DFT results

amorphous indium gallium oxide with an atomic In:Ga ratio of 1:2, O atom (bonded to 1 In and 2 Ga; 3.38 Å from the defect) at an O vacancy (charge +2; the missing O was bonded to 1 In and 2 Ga; nearest metals Ga at 1.8 Å, In at 2.1 Å, Ga at 2.6 Å, Ga at 3.2 Å and In at 3.3 Å); r2SCAN (remark: such values missed their lab check; a learned potential made the glass; includes a lasting rearrangement of the glass); quadrupole coupling C_Q of ¹⁷O: 5.34 MHz; field-gradient asymmetry η: 0.20
c-boron nitride, Mg(B)-V(N) complex, charge 0, atom: Mg with 3 N at 1.91 Å and 3 B at 2.36 Å, part of the defect; PBEsol ΔSCF on r²SCAN geometries (remark: such values missed their lab check, which had only other elements; the frozen core may make Mg's shifts 10 to 20% too large); core-level Mg 2p binding-energy shift (relative to Mg on B's site at charge -1): 1.45 eV
C3≡Si• dangling bond near the SiO2/4H-SiC(11-20) interface, 0.8 Å into the 4H-SiC from interface 1, total charge 0, reaction: Si-H + H2O → Si-OH + H2; r²SCAN + harmonic transition-state theory (remark: one path at one site in one model; more than one step, with one saddle converged; the reactants have a lower arrangement; only H's modes are counted; no tunnelling; not checked against measurements); kinetic isotope effect on the forward rate, hydrogen over deuterium (at 125 °C): 4.3; kinetic isotope effect on the forward rate, hydrogen over deuterium (at 400 °C): 2.6
clean AlN(10-10) surface, ordered monolayer of the phosphonic acid C11H23O3P (R-PO(OH)2 → RPO3H* + H*, R = undec-10-enyl, H* on a surface anion), 2.59 molecules per nm², 2 per cell; rev-vdW-DF2 (remark: this kind of calculation missed its lab check; such tilts were far too large; protons moved, so the layer isn't quite the equation's product); mean tilt of the tails from the surface normal: 62.5 degrees